monoclinic Ni8Pt2Zn (space group C2/m) | r²SCAN | density of states at the Fermi level with spin-orbit coupling 0.94 per eV per atom | cohesive energy E_c including the spin-orbit interaction 4.47 eV per atom
Cs2TaBr2Cl4 (space group I4/mmm) | r2SCAN+rVV10 | absolute value of eQV_zz/h at the tantalum nucleus 1654 MHz | highest nuclear quadrupole resonance frequency of tantalum 338 MHz | principal EFG component V_zz at the Br site 18.8 ×10²¹ V/m² | EFG asymmetry (Br) 0.44 | absolute value of eQV_zz/h at the bromine nucleus 140 MHz | highest nuclear quadrupole resonance frequency of bromine 72.3 MHz
rhombohedral InBr3 (space group R-3) | r2SCAN+rVV10 | ab-plane effective electron mass 0.42 m_0 | m_e*[001] 0.44 m_0
cubic MgPd7 (space group Fm-3m) | r²SCAN (remark: metallic, and in good metals electrons carry most of the heat) | Pugh ratio (K/G) 3.35 | v_l 4.65 km/s | shear-wave speed c_s 2.15 km/s | average speed of sound 2.42 km/s | Θ_D 292 K | minimum lattice thermal conductivity 0.82 W/m·K
hexagonal Ba6Y2Ti4O17 (space group P63/mmc) | r²SCAN | Pugh ratio (K/G) 2.00 | v_l 5.90 km/s | shear-wave speed c_s 3.23 km/s | average speed of sound 3.61 km/s | Θ_D 429 K | minimum lattice thermal conductivity 1.1 W/m·K
monoclinic Na2LaTmTe4 (space group P2/m) | r2SCAN+rVV10 | energy separation between the two highest valence bands 0.00 eV
CaAgF3 (space group Pnma) | r²SCAN | stiffness coefficient c44 13.3 GPa | stiffness coefficient c55 29.2 GPa | stiffness coefficient c66 19.1 GPa
monoclinic Na2CeSn3Se6 (space group C2/m) | r2SCAN+rVV10 | enthalpy of formation -1.04 eV per atom
monoclinic Rb2KPbCl6 (space group P21/c) | r2SCAN+rVV10 | volume per atom 32.3 A^3/atom
orthorhombic Sc6Ag5Sn (space group Immm) | r²SCAN | principal EFG component V_zz at the Sn site -1.56 ×10²¹ V/m² | EFG asymmetry (Sn) 0.81
monoclinic Ca8Pt2Sn (space group C2/m) | r²SCAN | density of states at the Fermi level with spin-orbit coupling 0.47 per eV per atom
orthorhombic Mg7SiN6 (space group Ibam) | r²SCAN | m*_h,∥c 0.96 m_0 | effective hole mass parallel to b 1.2 m_0 | hole effective mass along a 2.4 m_0
SrCaCdO2Cl2 (space group Cm) | r2SCAN shifted to the HSE06 gap | direct absorption edge (α = 1 μm⁻¹) 5.05 eV | calculated absorption onset relative to the band gap 0.31 eV | direct absorption edge (α = 10 μm⁻¹) 5.78 eV | α_dir(589 nm) 0.00 per μm | ideal solar cell efficiency for a 0.5 μm thick absorber with direct absorption only 0.0 %
triclinic RbZnBP2O8 (space group P-1) | r²SCAN | stiffness coefficient c24 5.4 GPa | stiffness coefficient c25 -3.8 GPa | stiffness coefficient c26 4.6 GPa | stiffness coefficient c34 -10.6 GPa | stiffness coefficient c35 9.3 GPa | stiffness coefficient c36 -5.8 GPa
monoclinic C4SBr4 (space group Pc) | r2SCAN+rVV10 | electron eff. mass (2° off the (100) normal) 0.54 m_0 | effective electron mass at 2° to the c direction 1.5 m_0 | electron effective mass along b 6.2 m_0
SrGeIrO6 (space group P-31c) | r²SCAN | electron DOS effective mass 2.5 m_0 | effective density of states in the conduction band at 300 K 1e+20 cm⁻³ | energy of the next same-spin conduction band above the lowest conduction band 0.00 eV | hole effective mass m_h* 4.5 m_0 | valence-band density-of-states effective mass 5.2 m_0 | N_V (300 K) 3e+20 cm⁻³